Computed values

crystal; system; functional; remark; ε(+7/+5) − E_VBM, a-InGaZnO₄ [eV]; ε(+5/+3) − E_VBM, a-InGaZnO₄ [eV]
N_O near the a-SiO₂/a-InGaZnO₄ interface; within non-crystalline InGaZnO₄, 1.3 Å from interface no. 1; hybrid DFT (HSE06); "one site in one model; the glass itself may hold the carrier; includes a wider rearrangement of the stack; a lower state of another sort isn't counted; an unsure charge correction; its depth differs with its charge; this method missed its lab check"; 0.68; 1.85